First-principles data

* Li2MgBr4 in Cmmm: AFQMC on cohesion (against r2SCAN) AFQMC correction to E_coh 0.11 eV/atom